ScPtGa in #62; r²SCAN; enthalpy of formation -1.15 eV atom⁻¹
VCuZnAl in P4mm; r²SCAN; enthalpy of formation -0.20 eV atom⁻¹
Rb2Mg3ScF12 in #166; r²SCAN; enthalpy of formation -3.51 eV atom⁻¹
BaPdAgAu in #160; r²SCAN; enthalpy of formation -0.47 eV atom⁻¹
Mg14VZn in #38; r²SCAN; enthalpy of formation 0.04 eV atom⁻¹
HfPd5P in P4/mmm; r²SCAN; enthalpy of formation -0.75 eV atom⁻¹
La4YIn5 in #123; r²SCAN; enthalpy of formation -0.64 eV atom⁻¹
Ta2Co3Si in #194; r²SCAN; enthalpy of formation -0.40 eV atom⁻¹
Sr2FeHfO6 in #123; r2SCAN+U; enthalpy of formation -2.94 eV atom⁻¹
Y3Ga4Si2 in #12; r²SCAN; enthalpy of formation -0.75 eV atom⁻¹
CuAu7 in #225; r²SCAN; enthalpy of formation 0.01 eV atom⁻¹
LiAgSe in #31; r²SCAN; enthalpy of formation -0.76 eV atom⁻¹